DFT results

- ZrSnSe2S2 [P2/m], 2 + 2 superlattice: PBEsol (remark: doubtful: the k-mesh, or the interpolation on it, may be too coarse) electronic density of states near the Fermi level (within about 0.4 eV) 0.210 states/eV per atom
- Cu2MnSnSe2S2 [Fmm2], 1 + 1 superlattice: PBE electronic density of states near the Fermi level (within about 0.4 eV) 0.200 states/eV per atom, spin polarization around the Fermi energy 11.37 %, maximum local spin moment 4.114 Bohr magnetons
- Cs2AgBi [Cmcm]: PBE effective mass of electrons 0.19 m₀
- ordered Ta0.5Nb0.5As0.5P0.5 [Imm2], 1 + 1 superlattice: PBEsol electronic density of states near the Fermi level (within about 0.4 eV) 0.220 states/eV per atom